Computed values

Within r2SCAN, a complex of a N-on-O substitution and a Ti-on-Hf substitution in HfZrO4 (hafnium zirconate) (#7) (polar orthorhombic phase, Hf and Zr in alternate (001) planes, charge +3, on the O site with 2 Hf at 2.04 to 2.13 Å and 1 Zr at 2.17 Å, atom: Ti with 6 O at 1.91 to 2.23 Å and 1 N at 1.98 Å, part of the defect) is found to have a ground-state q_Bader(Ti) of 2.22 e.

Within r²SCAN ΔSCF on r²SCAN+rVV10 geometries, a Hf atom (in Cl3Hf; bonded to 3 Cl, and to 3 O of the surface) of reacted HfCl4 (split into Cl3Hf (on In and O) and Cl (on In)) on adsorbate-free In2O3(111) in the bixbyite structure (areal coverage of 0.56 per square nanometer) (remark: not checked against measurements; other products may be lower; less sure for a transition metal in a compound) is found to have a Hf 4f7/2 binding energy shift relative to Hf bonded to 4 Cl in gas-phase HfCl4 of -2.10 eV, a ΔBE_initial(Hf 4f7/2) vs. Hf bonded to 4 Cl in HfCl4(g) of -0.83 eV and a Hf 4f7/2 core-level shift minus its initial-state part, relative to Hf bonded to 4 Cl in gas-phase HfCl4 of -1.27 eV.

Within r2SCAN, an O vacancy decorated with 2 H near the interface of amorphous HfO2 on amorphous SiO2 (model no. 2) (z = 0.3 Å into amorphous HfO2, with z = 0 at interface 1) (remark: one site in one model; a lower structure may be missing; includes a wider rearrangement of the stack; its depth differs with its charge; not checked against measurements) is found to have a H binding energy, positive when bound, referenced to 2 separate H_i 3.9 Å into a-SiO2, EF at mid-gap of a-HfO2 of 0.32 eV.

Within r²SCAN molecular dynamics, one impact of a neutral 15 eV Ar atom on monolayer of WSe2 (incident along the normal, aimed at a point 0.1 Å from the highest W atom, on a line that passes 1.84 Å from Se at the top and 1.87 Å from Se at the top, slab at 0 K) (remark: one trajectory, not a mean) is found to have a max. Ar depth relative to the highest host atom (positive below, negative above) of -0.74 angstrom, a closest-approach distance r_min of the projectile to any selenium atom of 2.15 angstrom, a closest-approach distance r_min of the projectile to any tungsten atom of 2.43 angstrom, a maximum Se recoil energy in the slab of 1.62 eV and a maximum W recoil energy in the slab of 1.55 eV.

an O vacancy in the near-interface region of SiO2 on strained Si0.5Ge0.5(001) (matched to Si) (5.7 Å into the amorphous SiO2 from interface 1, total charge 0, reaction: Si-Si + HF → Si-F + H-Si) was studied in RPBE + transition-state theory with a kT/h prefactor (remark: one path at one site in one model; not checked against measurements), where its log10(k_reverse [s⁻¹]) at 125 °C, incl. ZPE equals -24.2 and its log10(k_reverse [s⁻¹]) at 400 °C, incl. ZPE equals -8.8.

Within r²SCAN molecular dynamics, one impact of a neutral 25 eV Ar atom on α-quartz SiO2(0001) (9.7 geminal silanols per nm²) with 6.3 OH per nm² replaced by Cl (incident normal to the surface, aimed at a point 0.1 Å from the highest Si atom, on a line 1.97 Å from Cl 2.7 Å above the top and 1.32 Å from H 1.7 Å above the top, slab at 0 K, depths below the host's highest atom, with negative values above it) (remark: the total energy wasn't well conserved; one trajectory, not a mean) is found to have a rise in potential energy 382.4 fs into the simulation of 6.95 eV and a rise in potential energy 422.9 fs into the simulation of 6.27 eV.

Cl-doped wurtzite CdSe (P6₃mc) with Cl on 2.78% of the Se sites (4.9×10²⁰ cm⁻³) (ordered neutral dopants, r2SCAN+rVV10 lattice parameters of the pristine host, spin-orbit coupling neglected) was studied in HSE06 on r²SCAN geometries (remark: not checked against measurements), where its scattering potential of the dopant for conduction electrons (product of cell volume and r.m.s. matrix element, wave vector change 0.45 Å⁻¹, 0.98 eV from the band edge) equals 53 eV Å³.

Within r²SCAN+rVV10, the reaction La(tfac)3* + 3 H* (on O) → La vacancy holding 3 H + La(tfac)3(g) (tfac = trifluoroacetylacetonate) at a top La atom (originally bonded to 6 O) on clean hexagonal La2O3(0001) surface (simulation cell with a 1.20 nm² cross-section parallel to the surface) (remark: not checked against measurements; crowded by its periodic images) is found to have a desorption energy of the etching product of 4.85 eV.

Within harmonic transition-state theory on RPBE//rev-vdW-DF2, MoO2I2* → MoOI2* + O* on Mo(321) precovered with 5.4 Al/nm² (1.11 nm² of surface per periodic cell) (remark: it may split as it lands; may be too fast, as any rise to the separated fragments isn't counted) is found to have a log10 of the forward rate constant in s⁻¹ at 200 °C of 9.8, a log10 of the forward rate constant in s⁻¹ at 300 °C of 10.4 and a log10 of the forward rate constant in s⁻¹ at 400 °C of 10.8.

An O atom (bonded to 2 In and 2 Ga; 3.34 Å from the defect) at an O vacancy (charge 0; the missing O was bonded to 1 In, 1 Ga and 1 Zn; nearest metals Ga at 1.6 Å, Zn at 1.6 Å, In at 1.9 Å, Ga at 3.5 Å and Ga at 3.6 Å) in InGaZnO4 quenched into the amorphous state at 3 K ps⁻¹ was studied in HSE06 on r²SCAN geometries (remark: such values missed their lab check; a learned potential made the glass), where its nuclear quadrupole coupling constant C_Q of ¹⁷O equals 2.29 MHz.

The band of the Hf-O stretch of OH bonded to Hf (mixed with the motion of the slab's own bonds; one mode per cell) at the reacting site before the step O-H* + Ru(EtCp)(dmpd) → O-Ru(EtCp)* + Hdmpd (dmpd = 2,4-dimethylpentadienyl) on hydroxylated m-HfO2(-111) with 2.3 terminal and 2.3 bridging OH groups per nm² (cell covering 1.3 square nanometres) was studied in r²SCAN+rVV10 (remark: less sure, as it couples to atoms that were held), where its band composition (share of the assigned motion) equals 52 %.

Within a mean-field microkinetic model on r²SCAN+rVV10//rev-vdW-DF2 (worse than guessing on published processes), thermal ALD of Ru on Ru(10-11) from Ru(acac)3, then B2H6 (doses: 10 Pa for 2 s then 100 Pa for 10 s, with 5 s purges, acac: acetylacetonate) (remark: this model missed its lab check; the precursor already loosens a ligand as it lands; the model has no sink for the precursor's carbon, so any that stays limits growth; no growth of Ru, with solid B favoured; that may be false, as this functional puts deposition too far uphill) is found to have a net growth per cycle of ruthenium at a deposition temperature of 300 °C of 0.00 atoms/nm² and a net growth per cycle of ruthenium at a deposition temperature of 400 °C of 0.00 atoms/nm².

A Cl atom (bonded to Al) of gaseous aluminium monochloride (AlCl) (gas phase, single molecule) was studied in all-electron r²SCAN ΔSCF on r²SCAN+rVV10 geometries (remark: its lab check passed, but lacked some of these elements), where its Cl 2p3/2 binding energy shift relative to Cl bonded to H in gas-phase HCl equals -1.91 eV.

Within ωB97M-V/SMD//B3LYP-D4, the second intermediate in the aqueous cleavage of the Ge-Ge bond of Ge(GeH3)(OH)2-GeH3 (a cluster model of germanium) by OH⁻ (2 further explicit waters, etchant at 1 mol/L, associative path; at this point: with the bond broken and a new group on the center) is found to have an IAO atomic charge at the Ge centre of 1.34 e and a net atomic charge of the leaving Ge from IAO population analysis of -0.39 e.

Within HSE06, P21/c ZrO2 co-doped with 6.25% La on the cation sublattice and 3.12% Cl on the anion sublattice (cell and ions relaxed to zero stress, single Zr30La2O62Cl2 SQS cell) (remark: not checked against measurements) is found to have a min(apc, bpc, cpc) of 5.193 angstrom, a length of the middle pseudocubic axis of 5.298 angstrom and a length of the longest pseudocubic cell edge of 5.322 angstrom.

An O atom (bonded to 3 In at 2.07 to 2.14 Å) in a-InZnO (In:Zn = 5:1) (sample 4, generated by quenching, no defect introduced) was studied in r²SCAN with semicore states (remark: such values missed their lab check; a learned potential made the glass), where its nuclear quadrupole coupling constant C_Q of ¹⁷O equals 5.30 MHz.

Within PBEsol, Zr-doped wurtzite AlN with Zr on 6.25% of cation sites and charge-compensating vacancies on 2.08% of cation sites (film orientation (0001), biaxial strain -1%, one Al44Zr3N48 SQS, switching path: uniform, via layered hexagonal) (remark: the same calculation in r2SCAN+rVV10 missed its lab check; real films switch at far lower fields) is found to have an Ec,int from the path's maximum slope, forward direction of 31.5 MV/cm and an ideal coercive field from the steepest point of the switching energy profile, backward of 31.6 MV/cm.

A free-standing 1.12 nm thick (110) film of HfN (Fm-3m) (7 atomic layers) was studied in RPBE on rescaled r²SCAN geometries, where its Fermi-level DOS per atom equals 0.357 states/(eV atom).

4L GaS (AbbA/CaaC/AccA/CaaC) (bottom-up stacking notation, uppercase anions) was studied in HSE06 on r²SCAN+rVV10 geometries (remark: not checked against measurements), where its layer-resolved CBM weight (layer 1, numbered bottom to top) equals 6 %, its layer-resolved CBM weight (layer 2, numbered bottom to top) equals 33 %, its layer-resolved CBM weight (layer 3, numbered bottom to top) equals 44 % and its layer-resolved CBM weight (layer 4, numbered bottom to top) equals 17 %.

Within HSE06 ΔSCF on r²SCAN geometries, a Zn atom (neighbours O at 1.86, 2.00, 2.05 and 2.06 Å; nearest metal Zn at 2.92 Å) in amorphous InGaZnO_x (In/Ga/Zn molar ratio 2/1/3) (sample 6, generated by quenching, no defect introduced) (remark: not checked against measurements; a learned potential made the glass) is found to have a core-electron binding energy shift ΔCEBE of Zn 2p from the Zn mean in the defect-free film of 0.33 eV.

An O atom (bonded to 1 In and 3 Zn at 1.98 to 2.08 Å) in a-InZnO (In:Zn = 1:2) (sample 4, generated by quenching, no defect introduced) was studied in r²SCAN with semicore states (remark: such values missed their lab check; a learned potential made the glass), where its nuclear quadrupole coupling constant C_Q of ¹⁷O equals 3.49 MHz.

Within HSE06, Cl_O in amorphous In-Zn oxide (In:Zn = 1:5) (at an O site with original Zn–O bond lengths of 1.96, 1.99, 2.01 and 2.09 Å) (remark: a learned potential made the glass; not checked against measurements; one site in one model) is found to have an O-vacancy filling reaction energy vs. ½Cl2 (q_empty = 0, q_filled = +1, EF at CBM, favorable below zero) of -2.30 eV and an O-vacancy filling reaction energy vs. ½Cl2 (q_empty = +2, q_filled = +1, EF at CBM, favorable below zero) of -1.71 eV.

the reaction CHCCHC* → CCHCC* + H* on Al/Ru-terminated RuAl(110) was studied in r²SCAN+rVV10//rev-vdW-DF2 (remark: the same calculation in rev-vdW-DF2 missed its lab check; the slab's lower magnetic state isn't used), where its reaction barrier measured from the adsorbed reactant equals 0.71 eV.

Within r²SCAN+rVV10, the band of the antisymmetric C-H stretch of CH3 bonded to Si (the higher in wavenumber of 2 such; 2 modes per cell) at the reacting site after the step SiMe3(NMe2) → SiMe3* + NMe2* on bare beta-Si3N4 (0001) (cell covering 1.5 square nanometres) (remark: such values missed their lab check in r2SCAN+rVV10; the product may have lower forms) is found to have an intensity-weighted mean harmonic frequency of 3196 cm-1, an anharmonicity-corrected wavenumber (Morse model) of 3069 cm-1 and a vibrational wavenumber in the harmonic approximation with hydrogen exchanged for deuterium of 2362 cm-1.